* Yb3PbO [Pm-3m]: WC (remark: doubtful: the average over energy may be far from the value at the Fermi level itself, and can even change the other way) N(E) within ~0.4 eV of E$_{F}$ 7.745 states/eV per atom
* TiNi$_{2}$Si$_{6}$ [No. 164], Hf substitutional on Ti, 1 in 4: SOGGA N(E) within ~0.4 eV of E$_{F}$ 0.375 states/eV per atom
* YLu$_{7}$C$_{3}$N [No. 8]: r2SCAN+SOC N(E) within ~0.4 eV of E$_{F}$ 0.525 states/eV per atom
* ordered ZrBr$_{0.5}$Cl$_{2.5}$ [No. 38], S substitutional on Br, 1 in 4: rev-vdW-DF2 N(E) within ~0.4 eV of E$_{F}$ 0.307 states/eV per atom